Calculated properties

Within HSE06+D3(BJ), C4H20Cl6Ir2O6 [P-1, #2] (biaxially strained by -0.8% in the (001) plane) (remark: doubtful) is found to have an electron effective mass of 3.70 m0. yttrium orthoscandate (YScO3) [Pmn21, #31] was studied in DFT-PBEsol, where its electron effective mass equals 0.69 m0.